Simulation summary

Crystal, Symmetry, Case, Method, Remark, Result
β′-AgZn, Pm-3m, -, r²SCAN, not checked against measurements, squared Drude plasma energy 93.4 eV²
PdAl, P213, -, r²SCAN, not checked against measurements, squared Drude plasma energy 17.9 eV²
B2 RhZn, -, -, r²SCAN, not checked against measurements, squared Drude plasma energy 53.2 eV²
L10 PtZn, "P4/mmm, No. 123", -, r²SCAN with spin–orbit coupling, not checked against measurements, squared Drude plasma energy (along a) 43.2 eV²; squared Drude plasma energy (along c) 71.6 eV²
orthorhombic CuMg2, "Fddd, No. 70", with a the shortest axis and c the longest, r²SCAN, not checked against measurements, squared Drude plasma energy (along a) 39.6 eV²; squared Drude plasma energy (along b) 31.8 eV²; squared Drude plasma energy (along c) 27.2 eV²
NiAs-type BiNi, -, -, r²SCAN, not checked against measurements, squared Drude plasma energy (along a) 44.4 eV²; squared Drude plasma energy (along c) 34.4 eV²
LiBi, P4/mmm, -, GGA-PBEsol, not checked against measurements, squared Drude plasma energy (along a) 92.2 eV²; squared Drude plasma energy (along c) 37.4 eV²
CHf2Pb MAX phase, -, -, RPBE, not checked against measurements, squared Drude plasma energy (along a) 34.9 eV²; squared Drude plasma energy (along c) 7.11 eV²